DFT results

At the r²SCAN level, CaRh₃Si₇ (R3̄c) shows a permittivity at 633 nm (ε1) of 8.6 and a permittivity at 633 nm (ε2) of 18.